Computed values

crystal & symmetry & theory & result \\
\hline
Mg5 Pt4 Rh1 & #123 & r2SCAN meta-GGA & states at Fermi level with spin-orbit coupling 0.30 per eV per atom; cohesive energy with spin-orbit coupling 4.23 eV/atom \\
Br6 Na2 Pb1 V1 & #146 & r²SCAN+U+rVV10 & electron density of states mass 1.8 m_e; effective density of conduction states at 300 K 6e+19 per cm³; distance to the next conduction band of its spin 0.17 eV; distance to the conduction bottom of the other spin 0.45 eV; hole mass 6.7 m_e; hole density of states mass 6.9 m_e \\
Ba2 Bi2 Y1 & #72 & r²SCAN+rVV10 & band centre from the Fermi level (filled shells, Bi 6p) -2.43 eV \\
Ba1 Ga2 Sn1 & #62 & r2SCAN meta-GGA & plasma frequency 2.25 eV; rms Fermi velocity 4.31 ×10⁵ m/s; resistivity times mean free path 47.3 ×10⁻¹⁶ Ω m²; lowest plasma frequency 1.61 eV; highest plasma frequency 3.13 eV; resistivity times mean free path along best axis 28.2 ×10⁻¹⁶ Ω m² \\
Bi1 C2 Sc4 Zn1 & #187 & r2SCAN meta-GGA & mean Bader basin volume (Sc) 11.1 Å³; mean Bader basin volume (Zn) 28.4 Å³; mean Bader basin volume (C) 18.6 Å³; mean Bader basin volume (Bi) 33.4 Å³ \\
Ba2 In1 Sn3 & #69 & r2SCAN meta-GGA & interband ε2 (3 eV) 11; interband ε2 (5 eV) 5.7 \\
Sc3Zr & P21/m & r2SCAN meta-GGA & elastic constant (C44) 38.9 GPa; elastic constant (C55) 41.1 GPa; elastic constant (C66) 39.6 GPa; elastic constant (C15) -0.7 GPa; elastic constant (C25) -6.7 GPa; elastic constant (C35) 1.0 GPa \\
Ag2 Au8 Sc1 & #12 & r2SCAN meta-GGA & unscreened plasma energy of free electrons 4.85 eV; least unscreened plasma energy over polarisations 4.53 eV; plasmonic quality −ε1/ε2 at 633 nm 0.84; sunlight absorbed by an opaque piece 32 %; daylight through a 10 nm film 30 %; width of hyperbolic range 0.00 eV \\